Crystal, Symmetry, Case, Method, Remark, Formation energy from the elements [eV per atom]
Mg2NbSb3, Cmcm, -, SCAN, doubtful: it includes the strain energy of another functional's geometry, -0.1
ordered Zr0.5Ti1.5CSe, "P3m1, trigonal", -, PET-OMat-S (machine-learned potential), -, -1.1
Ca2SiTe4, "Imma, orthorhombic", Imma atomic arrangement with 62% mixed pairs, r2SCAN, doubtful: it includes the strain energy of another functional's geometry, -0.7
Mg3Y2CuAu, C2, C2 order, PBEsol, -, -0.3
Cu3NbSe3Te, "R3m, rhombohedral", -, HSE06, -, -0.6
CaCu5As4, P-3m1, -, PET-MAD-S 1.6 (machine-learned potential), -, -0.2
AlSeCl7, "P1, triclinic", -, PET-MAD-S 1.6+D3(BJ) (machine-learned potential), -, -1.1
Hf6CoTe2, "P-62m, hexagonal", -, OFR2, -, -0.5
rock-salt ScBi, "Fm-3m, cubic", -, vdW-DF2, -, -0.6
LaPt2Ni, P4/mmm, -, PBEsol, -, -0.6
SrAg5, "F-43m, cubic", -, PBEsol, -, -0.1
BaGa2Al2O7, "R32, rhombohedral", -, SevenNet-l3i5 (machine-learned potential), -, -2.3